Sr2Fe4CP3 (Amm2) by r²SCAN => V/N 16 Å³ per atom